Computed values

* Ba1 Mg1 O7 Si2 Sr1 in P21: r2SCAN meta-GGA (remark: signs depend on the cell's orientation) frequency-doubling coefficient d22 -0.26 pm/V, frequency-doubling coefficient d23 0.23 pm/V, frequency-doubling coefficient d16 -0.10 pm/V, frequency-doubling coefficient d14 -0.09 pm/V
* Ba1 Co1 Nd2 S5 in I4/mcm: r2SCAN meta-GGA vibrational contribution to the free energy at 50 K 31 meV per atom, vibrational contribution to the free energy at 100 K 27 meV per atom, vibrational contribution to the free energy at 200 K 7 meV per atom, vibrational contribution to the free energy at 298 K -23 meV per atom, vibrational contribution to the free energy at 600 K -160 meV per atom, vibrational contribution to the free energy at 1000 K -400 meV per atom